Formula & System & Functional & Remark & Infrared intensity (per cell, field normal to the surface) [km/mol] \\
\hline
α-cristobalite SiO2(101) with 4.9 single silanols per nm² & band of the bend of OH bonded to Si (mixed with the Si-O stretch of OH bonded to Si; the 3rd highest in wavenumber of 3 such; one mode per cell) at the reacting site after the step O-H* + SiMe2(NMe2)2 → O-SiMe(NMe2)2* + CH4, 1.6 nm² cell & r²SCAN+rVV10 & not checked against measurements; the product may have lower forms & 71 \\